A Ga atom (bonded to 5 O; 3.27 Å from the defect) at interstitial H (charge -1; as H on metal; nearest metals Zn at 1.7 Å, Zn at 1.7 Å, In at 2.6 Å, Ga at 3.3 Å and Zn at 3.3 Å) in a-InGaZnO4 was studied in HSE06 on r2SCAN geometries (remark: such values missed their lab check; a learned potential made the glass; usually not the lowest form at this charge), where its ⁷¹Ga quadrupolar coupling constant C_Q equals 13.9 MHz.
A Ga atom (bonded to 4 O at 1.83 to 1.90 Å) (the higher in coupling of 2 such) in a-Ga2O3 (non-defective cell, melt-quench realization 1) was studied in HSE06 on r2SCAN geometries (remark: such values missed their lab check; a learned potential made the glass), where its ⁷¹Ga quadrupolar coupling constant C_Q equals -21.2 MHz.